We ran HSE06 on B1 O3 S3 Sm3 (space group P1̄) (remark: 4f levels left out) and found that its calculated smallest direct gap is 2.38 eV.
In the lab, Cd1 Ge1 Li2 S4 (Pmn21) shows a band gap of 3.15 eV. We ran HSEsol on Cd1 Ge1 Li2 S4 (space group Pmn2₁) and found that its calculated smallest direct gap is 3.45 eV, its crystallographic density D_x is 3.27 g cm⁻³ and its energy above the lowest-energy combination of other phases is -11 meV atom⁻¹.
We ran PBE on Ir1 Sn3 Sr1 (space group I4mm) and found that its enthalpy of formation is -0.47 eV atom⁻¹.
When Co2 O4 P1 (space group I4̄2d) is calculated with r2SCAN, the cell volume per atom is 11.1 Å^3/atom.